{"compound": "TmGdMnB2", "space_group": "Pnma", "method": "PBE+U", "enthalpy of formation [eV/atom]": -0.06}